First-principles data

Compound & Symmetry & Functional & ΔHf [eV atom⁻¹] \\
\hline
CuHgO₂ & I4₁/a, No. 88 & DFT-r2SCAN & -0.54 \\
KNbWO₆ & P3, No. 143 & DFT-r2SCAN & -2.56 \\